Within r2SCAN, Pb substituting for Al in Ti5Al2C3 (R-3m) (25% Pb) is found to have a lattice constant a of 3.099 Å, a unit-cell edge length c of 48.67 Å, a mean dopant–neighbour distance over the 12 closest atoms of 3.062 Å and a relative variation of the volume per atom of 2.513 %.